Computed values

Formula  Symmetry  Case  Method  Cost of replacing a hole by a proton [eV]
zinc orthotitanate  Imma  -  derived from the study of a defect (r2SCAN, against HSE06's band edges), and from the study of self-trapping (r2SCAN, with the carrier's self-interaction removed)  -0.86
In2Si2O7  C2/m  -  derived from the study of a defect (r2SCAN, against HSE06's band edges), and from the study of self-trapping (r2SCAN, with the carrier's self-interaction removed)  -1.26
BaTm2O4 (barium thulium oxide)  P-6  H in an interstitial position  derived from the study of a defect (r2SCAN, against HSE06's band edges), and from the study of self-trapping (r2SCAN, with the carrier's self-interaction removed)  -1.00
Sc3O4F  Cc  -  derived from the study of a defect (r2SCAN, against HSE06's band edges), and from the study of self-trapping (r2SCAN, with the carrier's self-interaction removed)  -1.42
RbK2VO4  Pnma  -  derived from the study of a defect (r2SCAN, against HSE06's band edges), and from the study of self-trapping (r2SCAN, with the carrier's self-interaction removed)  -1.35
BaGe3O7  P21  -  derived from the study of a defect (r2SCAN, against HSE06's band edges), and from the study of self-trapping (r2SCAN, with the carrier's self-interaction removed)  -1.72
SrTi3O7 (strontium titanium oxide)  Cm  H in an interstitial position  derived from the study of a defect (r2SCAN, against HSE06's band edges), and from the study of self-trapping (r2SCAN, with the carrier's self-interaction removed)  -1.86
TiSi5O12  C2  H in an interstitial position  derived from the study of a defect (r2SCAN, against HSE06's band edges), and from the study of self-trapping (r2SCAN, with the carrier's self-interaction removed)  -1.75